DFT results

Formula, Space group, System, Method, Remark, Result
Ta3SbN4O4, Cm, -, PET-OMat-S (machine-learned potential), without LO-TO splitting, highest optical phonon frequency at Γ 939 cm⁻¹
PdPt2, Immm, on the lattice of PdNi2, DFT-PBEsol, -, density of states within about 0.2 eV of the Fermi energy 1.280 states/eV per atom; average Fermi velocity 4.502 10⁵ m/s
TiSnBa2O6, P4/mmm, at 2 gigapascals, DFT-HSE06, -, calculated lowest direct bandgap 3.450 eV
Mg6Zn2PN, P4/mmm, on the lattice of Mg6Zn2BN, PET-OMat-S (machine-learned potential), -, bulk modulus B0 85 GPa